Compound & Space group & Functional & Result \\
\hline
delafossite CuCrO$_2$ & - & r2SCAN+U & energy gain ΔE of the lowest spin order identified, collinear or noncollinear, vs. the candidate's own order 0.0 meV per magnetic atom; frozen-geometry noncollinear (NCL) energy gain 0.8 meV per magnetic atom; noncollinear stabilization energy relative to the most stable collinear configuration 0.0 meV per magnetic atom; energy lowering from the most stable planar or collinear to a non-coplanar spin structure 0.0 meV per magnetic atom; ΔE = E(FM) − E(lowest order, noncollinear included) 7 meV per magnetic atom; magnetisation with non-collinear order allowed 0.00 T \\
LaCuO$_3$ & Fd$\bar{3}$m & r2SCAN+U & energy gain ΔE of the lowest spin order identified, collinear or noncollinear, vs. the candidate's own order 0.0 meV per magnetic atom; frozen-geometry noncollinear (NCL) energy gain 0.0 meV per magnetic atom; noncollinear stabilization energy relative to the most stable collinear configuration 0.0 meV per magnetic atom; energy lowering from the most stable planar or collinear to a non-coplanar spin structure 0.0 meV per magnetic atom; ΔE = E(FM) − E(lowest order, noncollinear included) 73 meV per magnetic atom; magnetisation with non-collinear order allowed 0.00 T \\
Cu$_2$MoO$_5$ & C2/m & r2SCAN+U & energy gain ΔE of the lowest spin order identified, collinear or noncollinear, vs. the candidate's own order 1.0 meV per magnetic atom; frozen-geometry noncollinear (NCL) energy gain 0.0 meV per magnetic atom; noncollinear stabilization energy relative to the most stable collinear configuration 0.0 meV per magnetic atom; energy lowering from the most stable planar or collinear to a non-coplanar spin structure 0.0 meV per magnetic atom; ΔE = E(FM) − E(lowest order, noncollinear included) 7 meV per magnetic atom; magnetisation with non-collinear order allowed 0.00 T \\
cubic spinel CoFe$_2$O$_4$ & - & r2SCAN+U & energy gain ΔE of the lowest spin order identified, collinear or noncollinear, vs. the candidate's own order 0.0 meV per magnetic atom; frozen-geometry noncollinear (NCL) energy gain 0.0 meV per magnetic atom; noncollinear stabilization energy relative to the most stable collinear configuration 0.0 meV per magnetic atom; energy lowering from the most stable planar or collinear to a non-coplanar spin structure 0.0 meV per magnetic atom; ΔE = E(FM) − E(lowest order, noncollinear included) 93 meV per magnetic atom; magnetisation with non-collinear order allowed 1.08 T \\
Hf$_2$MoO$_6$ & P$\bar{1}$ & r2SCAN+U & energy gain ΔE of the lowest spin order identified, collinear or noncollinear, vs. the candidate's own order 0.0 meV per magnetic atom; frozen-geometry noncollinear (NCL) energy gain 0.0 meV per magnetic atom; noncollinear stabilization energy relative to the most stable collinear configuration 0.0 meV per magnetic atom; energy lowering from the most stable planar or collinear to a non-coplanar spin structure 0.0 meV per magnetic atom; ΔE = E(FM) − E(lowest order, noncollinear included) 0.0 meV per magnetic atom; magnetisation with non-collinear order allowed 0.23 T \\
K$_2$Sr$_6$CrTi$_4$Os$_3$O$_{24}$ & R$\bar{3}$m & r2SCAN+U & energy gain ΔE of the lowest spin order identified, collinear or noncollinear, vs. the candidate's own order 2.4 meV per magnetic atom; frozen-geometry noncollinear (NCL) energy gain 2.2 meV per magnetic atom; angle between the nearest non-collinear spins 157 degrees; noncollinear stabilization energy relative to the most stable collinear configuration 2.4 meV per magnetic atom; energy lowering from the most stable planar or collinear to a non-coplanar spin structure 0.0 meV per magnetic atom; ΔE = E(FM) − E(lowest order, noncollinear included) 184 meV per magnetic atom \\
ThMo2Tc3O14 & R-3m & r2SCAN+U & energy gain ΔE of the lowest spin order identified, collinear or noncollinear, vs. the candidate's own order 1.9 meV per magnetic atom; frozen-geometry noncollinear (NCL) energy gain 22.2 meV per magnetic atom; angle between the nearest non-collinear spins 120 degrees; noncollinear stabilization energy relative to the most stable collinear configuration 1.9 meV per magnetic atom; energy lowering from the most stable planar or collinear to a non-coplanar spin structure 1.9 meV per magnetic atom; ΔE = E(FM) − E(lowest order, noncollinear included) 158 meV per magnetic atom \\
Fe$_4$Sc$_2$O$_9$ & R$\bar{3}$c & r2SCAN+U & energy gain ΔE of the lowest spin order identified, collinear or noncollinear, vs. the candidate's own order 3.3 meV per magnetic atom; frozen-geometry noncollinear (NCL) energy gain 5.8 meV per magnetic atom; angle between the nearest non-collinear spins 119 degrees; noncollinear stabilization energy relative to the most stable collinear configuration 3.3 meV per magnetic atom; energy lowering from the most stable planar or collinear to a non-coplanar spin structure 0.5 meV per magnetic atom; ΔE = E(FM) − E(lowest order, noncollinear included) 212 meV per magnetic atom \\
CuFe$_2$GeC$_2$O$_4$F$_{12}$ & P$\bar{1}$ & r2SCAN+rVV10 & energy gain ΔE of the lowest spin order identified, collinear or noncollinear, vs. the candidate's own order 0.0 meV per magnetic atom; frozen-geometry noncollinear (NCL) energy gain 0.0 meV per magnetic atom; noncollinear stabilization energy relative to the most stable collinear configuration 0.0 meV per magnetic atom; energy lowering from the most stable planar or collinear to a non-coplanar spin structure 0.0 meV per magnetic atom; ΔE = E(FM) − E(lowest order, noncollinear included) 114 meV per magnetic atom; magnetisation with non-collinear order allowed 0.04 T \\
Ca$_2$Cu$_5$CoO$_8$ & P$\bar{4}$m2 & r2SCAN+U & energy gain ΔE of the lowest spin order identified, collinear or noncollinear, vs. the candidate's own order 0.0 meV per magnetic atom; frozen-geometry noncollinear (NCL) energy gain 0.0 meV per magnetic atom; noncollinear stabilization energy relative to the most stable collinear configuration 0.0 meV per magnetic atom; energy lowering from the most stable planar or collinear to a non-coplanar spin structure 0.0 meV per magnetic atom; ΔE = E(FM) − E(lowest order, noncollinear included) 76 meV per magnetic atom; magnetisation with non-collinear order allowed 0.00 T \\
FeRhO$_3$ & P6$_3$/mmc & r2SCAN+U & energy gain ΔE of the lowest spin order identified, collinear or noncollinear, vs. the candidate's own order 17.8 meV per magnetic atom; frozen-geometry noncollinear (NCL) energy gain 22.4 meV per magnetic atom; angle between the nearest non-collinear spins 120 degrees; noncollinear stabilization energy relative to the most stable collinear configuration 17.8 meV per magnetic atom; energy lowering from the most stable planar or collinear to a non-coplanar spin structure 0.0 meV per magnetic atom; ΔE = E(FM) − E(lowest order, noncollinear included) 282 meV per magnetic atom \\
Mg8Fe2O11 & C222 & DFT-r2SCAN & energy gain ΔE of the lowest spin order identified, collinear or noncollinear, vs. the candidate's own order 47.0 meV per magnetic atom; frozen-geometry noncollinear (NCL) energy gain 7.4 meV per magnetic atom; angle between the nearest non-collinear spins 158 degrees; noncollinear stabilization energy relative to the most stable collinear configuration 4.7 meV per magnetic atom; energy lowering from the most stable planar or collinear to a non-coplanar spin structure 0.0 meV per magnetic atom; ΔE = E(FM) − E(lowest order, noncollinear included) 392 meV per magnetic atom \\
Fe$_6$InRh$_5$O$_{18}$ & P3 & r2SCAN+U & energy gain ΔE of the lowest spin order identified, collinear or noncollinear, vs. the candidate's own order 0.0 meV per magnetic atom; frozen-geometry noncollinear (NCL) energy gain 0.0 meV per magnetic atom; noncollinear stabilization energy relative to the most stable collinear configuration 0.0 meV per magnetic atom; energy lowering from the most stable planar or collinear to a non-coplanar spin structure 0.0 meV per magnetic atom; ΔE = E(FM) − E(lowest order, noncollinear included) 127 meV per magnetic atom; magnetisation with non-collinear order allowed 0.00 T \\
Ca2Cu3Mn3Tc8O24 & Pmmm & r2SCAN+U & energy gain ΔE of the lowest spin order identified, collinear or noncollinear, vs. the candidate's own order 2.9 meV per magnetic atom; frozen-geometry noncollinear (NCL) energy gain 5.9 meV per magnetic atom; angle between the nearest non-collinear spins 107 degrees; noncollinear stabilization energy relative to the most stable collinear configuration 2.9 meV per magnetic atom; energy lowering from the most stable planar or collinear to a non-coplanar spin structure 0.0 meV per magnetic atom; ΔE = E(FM) − E(lowest order, noncollinear included) 186 meV per magnetic atom \\
FeSc$_2$AlO$_6$ & P31m & r2SCAN+U & energy gain ΔE of the lowest spin order identified, collinear or noncollinear, vs. the candidate's own order 15.6 meV per magnetic atom; frozen-geometry noncollinear (NCL) energy gain 19.7 meV per magnetic atom; angle between the nearest non-collinear spins 120 degrees; noncollinear stabilization energy relative to the most stable collinear configuration 15.6 meV per magnetic atom; energy lowering from the most stable planar or collinear to a non-coplanar spin structure 0.0 meV per magnetic atom; ΔE = E(FM) − E(lowest order, noncollinear included) 220 meV per magnetic atom \\
MnAl$_3$PS$_4$ & P3m1 & r2SCAN+rVV10 & energy gain ΔE of the lowest spin order identified, collinear or noncollinear, vs. the candidate's own order 22.6 meV per magnetic atom; frozen-geometry noncollinear (NCL) energy gain 27.1 meV per magnetic atom; angle between the nearest non-collinear spins 120 degrees; noncollinear stabilization energy relative to the most stable collinear configuration 22.6 meV per magnetic atom; energy lowering from the most stable planar or collinear to a non-coplanar spin structure 0.0 meV per magnetic atom; ΔE = E(FM) − E(lowest order, noncollinear included) 210 meV per magnetic atom \\
Fe$_3$O$_4$ & Imma & r2SCAN+U & energy gain ΔE of the lowest spin order identified, collinear or noncollinear, vs. the candidate's own order 0.0 meV per magnetic atom; frozen-geometry noncollinear (NCL) energy gain 0.0 meV per magnetic atom; noncollinear stabilization energy relative to the most stable collinear configuration 0.0 meV per magnetic atom; energy lowering from the most stable planar or collinear to a non-coplanar spin structure 0.0 meV per magnetic atom; magnetisation with non-collinear order allowed 0.62 T; m$_{net}$ per magnetic atom (spins free to rotate) 1.33 Bohr magnetons \\
MnOs$_2$O$_6$ & P$\bar{3}$1m & r2SCAN+U & energy gain ΔE of the lowest spin order identified, collinear or noncollinear, vs. the candidate's own order 11.0 meV per magnetic atom; frozen-geometry noncollinear (NCL) energy gain 9.0 meV per magnetic atom; angle between the nearest non-collinear spins 96 degrees; noncollinear stabilization energy relative to the most stable collinear configuration 11.0 meV per magnetic atom; energy lowering from the most stable planar or collinear to a non-coplanar spin structure 0.0 meV per magnetic atom; ΔE = E(FM) − E(lowest order, noncollinear included) 214 meV per magnetic atom \\
KLaFe$_{12}$O$_{20}$ & F23 & r2SCAN+U & energy gain ΔE of the lowest spin order identified, collinear or noncollinear, vs. the candidate's own order 8.7 meV per magnetic atom; frozen-geometry noncollinear (NCL) energy gain 12.7 meV per magnetic atom; angle between the nearest non-collinear spins 122 degrees; noncollinear stabilization energy relative to the most stable collinear configuration 8.7 meV per magnetic atom; energy lowering from the most stable planar or collinear to a non-coplanar spin structure 4.6 meV per magnetic atom; ΔE = E(FM) − E(lowest order, noncollinear included) 295 meV per magnetic atom \\
Fe3SbO6 & P-3 & r2SCAN+U+rVV10 & energy gain ΔE of the lowest spin order identified, collinear or noncollinear, vs. the candidate's own order 12.3 meV per magnetic atom; frozen-geometry noncollinear (NCL) energy gain 10.6 meV per magnetic atom; angle between the nearest non-collinear spins 120 degrees; noncollinear stabilization energy relative to the most stable collinear configuration 12.3 meV per magnetic atom; energy lowering from the most stable planar or collinear to a non-coplanar spin structure 0.0 meV per magnetic atom; ΔE = E(FM) − E(lowest order, noncollinear included) 150 meV per magnetic atom \\
Cu2Mn3Se4 & P-43m & DFT-r2SCAN & energy gain ΔE of the lowest spin order identified, collinear or noncollinear, vs. the candidate's own order 11.6 meV per magnetic atom; frozen-geometry noncollinear (NCL) energy gain 11.2 meV per magnetic atom; angle between the nearest non-collinear spins 120 degrees; noncollinear stabilization energy relative to the most stable collinear configuration 10.1 meV per magnetic atom; energy lowering from the most stable planar or collinear to a non-coplanar spin structure 0.0 meV per magnetic atom; ΔE = E(FM) − E(lowest order, noncollinear included) 137 meV per magnetic atom \\
MnHfN$_2$ & I4$_1$/amd & DFT-r2SCAN & energy gain ΔE of the lowest spin order identified, collinear or noncollinear, vs. the candidate's own order 0.0 meV per magnetic atom; frozen-geometry noncollinear (NCL) energy gain 0.0 meV per magnetic atom; noncollinear stabilization energy relative to the most stable collinear configuration 0.0 meV per magnetic atom; energy lowering from the most stable planar or collinear to a non-coplanar spin structure 0.0 meV per magnetic atom; ΔE = E(FM) − E(lowest order, noncollinear included) 0.0 meV per magnetic atom; magnetisation with non-collinear order allowed 1.16 T \\
Nb$_2$V$_4$O$_9$ & P3c1 & DFT-r2SCAN & energy gain ΔE of the lowest spin order identified, collinear or noncollinear, vs. the candidate's own order 0.0 meV per magnetic atom; frozen-geometry noncollinear (NCL) energy gain 0.0 meV per magnetic atom; noncollinear stabilization energy relative to the most stable collinear configuration 0.0 meV per magnetic atom; energy lowering from the most stable planar or collinear to a non-coplanar spin structure 0.0 meV per magnetic atom; ΔE = E(FM) − E(lowest order, noncollinear included) 234 meV per magnetic atom; magnetisation with non-collinear order allowed 0.00 T \\
Na$_3$SrCrW$_2$ReO$_{12}$ & P2/c & r2SCAN+U & energy gain ΔE of the lowest spin order identified, collinear or noncollinear, vs. the candidate's own order 6.9 meV per magnetic atom; frozen-geometry noncollinear (NCL) energy gain 6.8 meV per magnetic atom; angle between the nearest non-collinear spins 112 degrees; noncollinear stabilization energy relative to the most stable collinear configuration 6.9 meV per magnetic atom; energy lowering from the most stable planar or collinear to a non-coplanar spin structure 0.0 meV per magnetic atom; ΔE = E(FM) − E(lowest order, noncollinear included) 115 meV per magnetic atom \\
Zn$_3$Mn$_5$O$_8$ & R$\bar{3}$m & r2SCAN+U & energy gain ΔE of the lowest spin order identified, collinear or noncollinear, vs. the candidate's own order 4.9 meV per magnetic atom; frozen-geometry noncollinear (NCL) energy gain 1.8 meV per magnetic atom; angle between the nearest non-collinear spins 102 degrees; noncollinear stabilization energy relative to the most stable collinear configuration 0.5 meV per magnetic atom; energy lowering from the most stable planar or collinear to a non-coplanar spin structure 0.5 meV per magnetic atom; ΔE = E(FM) − E(lowest order, noncollinear included) 51 meV per magnetic atom \\
Mg$_{10}$MnBi$_6$Te$_2$ & P3m1 & r2SCAN+rVV10 & energy gain ΔE of the lowest spin order identified, collinear or noncollinear, vs. the candidate's own order 10.1 meV per magnetic atom; frozen-geometry noncollinear (NCL) energy gain 8.3 meV per magnetic atom; angle between the nearest non-collinear spins 120 degrees; noncollinear stabilization energy relative to the most stable collinear configuration 8.0 meV per magnetic atom; energy lowering from the most stable planar or collinear to a non-coplanar spin structure 0.0 meV per magnetic atom; ΔE = E(FM) − E(lowest order, noncollinear included) 80 meV per magnetic atom \\
Na$_4$CrOsW$_2$O$_{12}$ & P$\bar{1}$ & r2SCAN+U & energy gain ΔE of the lowest spin order identified, collinear or noncollinear, vs. the candidate's own order 6.6 meV per magnetic atom; frozen-geometry noncollinear (NCL) energy gain 5.7 meV per magnetic atom; angle between the nearest non-collinear spins 33 degrees; noncollinear stabilization energy relative to the most stable collinear configuration 6.6 meV per magnetic atom; energy lowering from the most stable planar or collinear to a non-coplanar spin structure 0.0 meV per magnetic atom; ΔE = E(FM) − E(lowest order, noncollinear included) 101 meV per magnetic atom \\
LiFe$_3$Pt$_2$O$_9$ & P6$_3$/mcm & r2SCAN+U & energy gain ΔE of the lowest spin order identified, collinear or noncollinear, vs. the candidate's own order 19.1 meV per magnetic atom; frozen-geometry noncollinear (NCL) energy gain 21.9 meV per magnetic atom; angle between the nearest non-collinear spins 120 degrees; noncollinear stabilization energy relative to the most stable collinear configuration 19.1 meV per magnetic atom; energy lowering from the most stable planar or collinear to a non-coplanar spin structure 0.0 meV per magnetic atom; ΔE = E(FM) − E(lowest order, noncollinear included) 271 meV per magnetic atom \\
Fe$_3$Sb$_7$O$_{14}$Br$_2$ & R3 & r2SCAN+U+rVV10 & energy gain ΔE of the lowest spin order identified, collinear or noncollinear, vs. the candidate's own order 8.5 meV per magnetic atom; frozen-geometry noncollinear (NCL) energy gain 9.5 meV per magnetic atom; angle between the nearest non-collinear spins 120 degrees; noncollinear stabilization energy relative to the most stable collinear configuration 8.5 meV per magnetic atom; energy lowering from the most stable planar or collinear to a non-coplanar spin structure 0.0 meV per magnetic atom; ΔE = E(FM) − E(lowest order, noncollinear included) 78 meV per magnetic atom \\
Cu3FeGa2Rh2O9 & P-6m2 & r2SCAN+U+rVV10 & energy gain ΔE of the lowest spin order identified, collinear or noncollinear, vs. the candidate's own order 22.9 meV per magnetic atom; frozen-geometry noncollinear (NCL) energy gain 27.6 meV per magnetic atom; angle between the nearest non-collinear spins 120 degrees; noncollinear stabilization energy relative to the most stable collinear configuration 22.9 meV per magnetic atom; energy lowering from the most stable planar or collinear to a non-coplanar spin structure 0.0 meV per magnetic atom; magnetisation with non-collinear order allowed 0.00 T \\
Bi$_2$Tc$_2$O$_7$ & Fd$\bar{3}$m & r2SCAN+rVV10 & energy gain ΔE of the lowest spin order identified, collinear or noncollinear, vs. the candidate's own order 0.0 meV per magnetic atom; frozen-geometry noncollinear (NCL) energy gain 0.0 meV per magnetic atom; noncollinear stabilization energy relative to the most stable collinear configuration 0.0 meV per magnetic atom; energy lowering from the most stable planar or collinear to a non-coplanar spin structure 0.0 meV per magnetic atom; ΔE = E(FM) − E(lowest order, noncollinear included) 142 meV per magnetic atom; magnetisation with non-collinear order allowed 0.00 T \\
Cu3Re2O10 & P-1 & r2SCAN+U+rVV10 & energy gain ΔE of the lowest spin order identified, collinear or noncollinear, vs. the candidate's own order 0.5 meV per magnetic atom; frozen-geometry noncollinear (NCL) energy gain 0.0 meV per magnetic atom; noncollinear stabilization energy relative to the most stable collinear configuration 0.0 meV per magnetic atom; energy lowering from the most stable planar or collinear to a non-coplanar spin structure 0.0 meV per magnetic atom; ΔE = E(FM) − E(lowest order, noncollinear included) 23 meV per magnetic atom; magnetisation with non-collinear order allowed 0.00 T \\